Simulation summary

PBEsol run on tetragonal Ag2BrI [P4/mmm, tetragonal], lattice parameters set to Na2BrI values finished: C11 = 26.80 GPa, C12 = 6.34 GPa, C13 = 17.26 GPa, C33 = 14.35 GPa, C44 = 9.60 GPa
PET-OMat-S+D3(BJ) (machine-learned potential) run on SiH4 [I-43m] finished: C11 = 8.60 GPa, C12 = 8.31 GPa, C44 = 9.10 GPa
PBEsol run on trigonal Co-Ru compound CoRu [P-3m1, trigonal] (remark: doubtful: the cell is unstable against strain in DFT) finished: C11 = 375.4 GPa, C12 = 221.8 GPa, C13 = 126.4 GPa, C33 = 507.7 GPa, C44 = -2.06 GPa
PET-OMat-S (machine-learned potential) run on cubic Li-Sc-Pd-Ni compound LiScPdNi [F-43m, cubic] finished: C11 = 83.21 GPa, C12 = 96.20 GPa, C44 = 37.32 GPa
PBEsol run on tetragonal Co-Pt-Ni compound CoPt6Ni [P4/mmm, tetragonal] finished: C11 = 379.7 GPa, C12 = 216.4 GPa, C13 = 215.9 GPa, C33 = 378.9 GPa, C44 = 133.8 GPa, ν_VRH = 0.321
PBEsol run on NaScO2 [R-3m] (remark: doubtful: the cell is unstable against strain in DFT) finished: C11 = 199.5 GPa, C12 = 55.27 GPa, C13 = 33.07 GPa, C33 = 288.9 GPa, C44 = -29.47 GPa
PBEsol run on tetragonal Mn-Ir-Tl-Al compound Mn2Ir4TlAl [P4/mmm, tetragonal] (remark: not the ground state) finished: C11 = 338.3 GPa, C12 = 136.0 GPa, C13 = 187.9 GPa, C33 = 323.8 GPa, C44 = 100.2 GPa, ν_VRH = 0.312
r2SCAN run on cubic Ta-Fe compound TaFe3 [Pm-3m, cubic] (remark: doubtful) finished: C11 = 19.15 GPa, C12 = 310.5 GPa, C44 = -150.4 GPa